Simulation summary

F-Si(100) surface (2×1, 1 F on each dimer atom), etch step (*Si)SiF3 + HCl(g) → *SiH + SiClF3(g) (HCl breaking the last Si-Si back bond; once the site has reacted with 2 F2), simulation box with 1.18 nm² in-plane area
functional: r²SCAN+rVV10
Si-Cl distance at the transition state (a bond that the reaction forms): 2.81 Å
Si-H distance at the transition state (a bond that the reaction forms): 1.85 Å
Cl-H distance at the transition state (a bond that the reaction breaks): 1.74 Å
Si-Si distance at the transition state (a bond that the reaction breaks): 2.67 Å
lower bound on the transition state's imaginary frequency: 754 cm-1

α-cristobalite SiO2(101) with 4.9 F per nm², etch step (*O)3SiF + HCl(g) → (*O)2SiClF + *OH (HCl breaking the Si-O back bond), 1.63 nm² cell
functional: r²SCAN+rVV10
Si-Cl distance at the transition state (a bond that the reaction forms): 2.38 Å
O-H distance at the transition state (a bond that the reaction forms): 1.08 Å
Cl-H distance at the transition state (a bond that the reaction breaks): 1.72 Å
Si-O distance at the transition state (a bond that the reaction breaks): 1.79 Å